First-principles data

Ba2CPNIBr (Cm, No. 8), 1/1 superlattice / PET-OMat-S (machine-learned potential) / G_H 6.58 GPa / Hill-averaged Young's modulus 17.61 GPa / Γ-point frequency of the computational cell's topmost phonon branch 1869 1/cm / isotropic Poisson ratio (VRH) 0.339 / polycrystalline longitudinal sound velocity 2.692 km s⁻¹ / v_t (polycrystal) 1.328 km s⁻¹
AgGaSeS (Pmm2), 1 + 1 superlattice / PBEsol / G_H 20.07 GPa / Hill-averaged Young's modulus 54.64 GPa / Γ-point frequency of the computational cell's topmost phonon branch 321.8 1/cm / isotropic Poisson ratio (VRH) 0.362 / polycrystalline longitudinal sound velocity 4.173 km s⁻¹ / v_t (polycrystal) 1.943 km s⁻¹
Hf2CrCd (P4/mmm, No. 123) / MACE-MPA-0 (machine-learned potential) / G_H 39.49 GPa / Hill-averaged Young's modulus 103.0 GPa / elastic modulus C11 168.8 GPa / elastic modulus C12 45.77 GPa / elastic modulus C13 74.23 GPa / elastic modulus C33 88.52 GPa
NbSeSH (R3m, No. 160), 2/2 superlattice / SevenNet-0+D3(BJ) (machine-learned potential) / G_H 19.61 GPa / Hill-averaged Young's modulus 54.02 GPa / elastic modulus C11 206.6 GPa / elastic modulus C12 162.1 GPa / elastic modulus C13 18.30 GPa / elastic modulus C33 58.54 GPa
Al2AsP (P-6m2, No. 187), 3/3 superlattice / GFN1-xTB (tight binding) / G_H 30.13 GPa / Hill-averaged Young's modulus 80.75 GPa / isotropic Poisson ratio (VRH) 0.340 / polycrystalline longitudinal sound velocity 5.646 km s⁻¹ / v_t (polycrystal) 2.781 km s⁻¹ / θ_D from the mean sound velocity 361.3 K
Al2NbVO8 (F-43m, No. 216), 1/1 superlattice / PET-MAD-S 1.6 (machine-learned potential) / G_H 60.42 GPa / Hill-averaged Young's modulus 164.1 GPa / Γ-point frequency of the computational cell's topmost phonon branch 1053 1/cm / isotropic Poisson ratio (VRH) 0.358 / polycrystalline longitudinal sound velocity 8.394 km s⁻¹ / v_t (polycrystal) 3.944 km s⁻¹
NaLiTa2O6 (R3, No. 146), 1/1 superlattice / SevenNet-l3i5 (machine-learned potential) / G_H 65.05 GPa / Hill-averaged Young's modulus 161.4 GPa / Γ-point frequency of the computational cell's topmost phonon branch 903.7 1/cm / isotropic Poisson ratio (VRH) 0.241 / polycrystalline longitudinal sound velocity 5.247 km s⁻¹ / v_t (polycrystal) 3.066 km s⁻¹
LiTlBr2Cl2 (P21/m, No. 11), 2/2 superlattice / LDA / G_H 11.53 GPa / Hill-averaged Young's modulus 29.63 GPa / isotropic Poisson ratio (VRH) 0.285